{"compound": "BaLa4Se6", "space_group": "Cmcm", "method": "r²SCAN+rVV10", "average net Bader charge per Ba atom [e]": 1.46, "average net Bader charge per La atom [e]": 1.69, "average net Bader charge per Se atom [e]": -1.37}
{"compound": "Co2AlGe", "space_group": "P4/mmm", "method": "r²SCAN", "mean atomic volume [Å³/atom]": 12}
{"compound": "Ta4V3Rh", "space_group": "P4/mmm", "method": "r²SCAN", "tantalum electric field gradient (Vzz) [×10²¹ V/m²]": 3.48, "quadrupole asymmetry parameter for tantalum": 0.54, "magnitude of the Ta quadrupole coupling constant [MHz]": 267, "position of the highest-frequency peak in the tantalum NQR spectrum [MHz]": 55.4, "rhodium electric field gradient (Vzz) [×10²¹ V/m²]": 2.18, "quadrupole asymmetry parameter for rhodium": 0.00}
{"compound": "Y3Zn2Al", "space_group": "P4/mmm", "method": "r²SCAN", "second-order elastic constant C11 [GPa]": 98.1, "second-order elastic constant C12 [GPa]": 45.1, "second-order elastic constant C13 [GPa]": 54.2, "second-order elastic constant C33 [GPa]": 92.4, "second-order elastic constant C44 [GPa]": 60.7, "second-order elastic constant C66 [GPa]": 56.6}
{"compound": "NaInGeTe4", "space_group": "I-4", "method": "r²SCAN+rVV10", "Ge–Te nearest-neighbor distance [Å]": 2.59, "In–Te nearest-neighbor distance [Å]": 2.82, "Na–Te nearest-neighbor distance [Å]": 3.12}
{"compound": "Th2PbC", "space_group": "R-3m", "method": "r²SCAN", "mean atomic volume [Å³/atom]": 26}
{"compound": "Pb4I3Br5", "space_group": "P3m1", "method": "HSE", "calculated Eg [eV]": 3.0}
{"compound": "NiRhO2", "space_group": "Pmmm", "method": "HSE", "calculated Eg [eV]": 0.0}
{"compound": "La2Cu2Au3", "space_group": "Cmcm", "method": "r²SCAN", "average net Bader charge per La atom [e]": 1.62, "average net Bader charge per Cu atom [e]": -0.07, "average net Bader charge per Au atom [e]": -1.03}
{"compound": "Sc2Ni2Zn", "space_group": "Immm", "method": "r²SCAN", "volume-normalized absorption cross section of a small nanosphere in water (400–700 nm) [μm²/μm³]": 16, "volume-normalized absorption cross section of a small nanosphere in water (700–1350 nm) [μm²/μm³]": 5.9}
{"compound": "FrMnFeF6", "space_group": "Imma", "method": "r²SCAN+U shifted to the HSE06 gap", "calculated absorption onset energy minus bandgap [eV]": 0.16, "optical absorption edge at 10 μm⁻¹ (direct transitions only) [eV]": 2.89, "direct absorption coefficient at 589 nm [per μm]": 2.7, "photovoltaic efficiency limit of a 0.5 μm film from direct optical transitions [%]": 21.7}
{"compound": "V", "space_group": "Pm-3n", "method": "r²SCAN", "relative change in magnetic moment per unit volumetric strain, (dM/M)/(dV/V)": 9.36, "bulk modulus B [GPa]": 190, "experiment": "V (bcc, Im-3m): bulk modulus 161.9 GPa"}
{"compound": "Sn2TeS6", "space_group": "P-31m", "method": "r²SCAN+rVV10", "electron DOS effective mass [mₑ]": 1.7, "electron effective density of states (Nc) at 300 K [cm⁻³]": 5.4e+19, "E_CB2 − E_CB1 [eV]": 0.00, "effective mass of a hole (m*h) [mₑ]": 1.2, "valence-band density-of-states effective mass [mₑ]": 1.6, "valence-band effective DOS at 300 K [cm⁻³]": 5.2e+19}
{"compound": "LaNiIrO6", "space_group": "P312", "method": "r²SCAN+U", "electron DOS effective mass [mₑ]": 2.9, "electron effective density of states (Nc) at 300 K [cm⁻³]": 1.2e+20, "energy offset of the next same-spin conduction band [eV]": 0.14, "effective mass of a hole (m*h) [mₑ]": 10, "valence-band density-of-states effective mass [mₑ]": 10, "valence-band effective DOS at 300 K [cm⁻³]": 8e+20}
{"compound": "B2 TiRu", "space_group": "Pm-3m", "method": "r²SCAN", "Ti 3d orbital occupancy per atom": 2.7, "titanium 3d band centre (filled states only, Fermi level at zero) [eV]": -2.75, "Ru 4d orbital occupancy per atom": 7.4, "ruthenium 4d band centre (filled states only, Fermi level at zero) [eV]": -3.03}
{"compound": "Sr16Ti12O39", "space_group": "P1", "method": "r²SCAN+U", "elastic shear modulus [GPa]": 87.0, "tensile modulus [GPa]": 218, "Poisson's coefficient ν": 0.25, "crystal density [g/cm^3]": 4.99, "bulk modulus B [GPa]": 148, "universal anisotropy index A^U": 0.05}
{"compound": "Sr10Mg5W3Mo2O30", "space_group": "I4/m", "method": "r²SCAN", "molybdenum electric field gradient (Vzz) [×10²¹ V/m²]": 0.59, "quadrupole asymmetry parameter for molybdenum": 0.00, "magnitude of the Mo quadrupole coupling constant [MHz]": 0.313, "position of the highest-frequency peak in the molybdenum NQR spectrum [MHz]": 0.094}
{"compound": "AgCu3Se2", "space_group": "C2/m", "method": "HSE", "calculated Eg [eV]": 0.0}
{"compound": "MnAl2AsO8", "space_group": "Cmmm", "method": "r²SCAN+U", "magnitude of the Al quadrupole coupling constant [MHz]": 5.52, "position of the highest-frequency peak in the aluminum NQR spectrum [MHz]": 1.59, "arsenic electric field gradient (Vzz) [×10²¹ V/m²]": 1.83, "quadrupole asymmetry parameter for arsenic": 0.94, "magnitude of the As quadrupole coupling constant [MHz]": 13.8, "position of the highest-frequency peak in the arsenic NQR spectrum [MHz]": 7.84}
{"compound": "Rb2LiUBr6", "space_group": "Fm-3m", "method": "r²SCAN+U", "site-resolved magnetic moment (U) [μB]": 2.77}
{"compound": "La2CoNiGe4", "space_group": "Amm2", "method": "r²SCAN", "second-order elastic constant C11 [GPa]": 178, "second-order elastic constant C12 [GPa]": 56.0, "second-order elastic constant C13 [GPa]": 71.4, "second-order elastic constant C22 [GPa]": 152, "second-order elastic constant C23 [GPa]": 62.1, "second-order elastic constant C33 [GPa]": 166}
{"compound": "YbB2C", "space_group": "P4_2/mbc", "method": "r²SCAN", "relative change in magnetic moment per unit volumetric strain, (dM/M)/(dV/V)": -1.00, "bulk modulus B [GPa]": 155}
{"compound": "zinc-blende GeSi", "space_group": "F-43m", "method": "r²SCAN", "second-order elastic constant C11 [GPa]": 149, "second-order elastic constant C12 [GPa]": 52.1, "second-order elastic constant C44 [GPa]": 76.9}
{"compound": "NiGeSe", "space_group": "P2_1/c", "method": "r²SCAN", "Se 4p orbital occupancy per atom": 4.4, "selenium 4p band centre (filled states only, Fermi level at zero) [eV]": -4.05}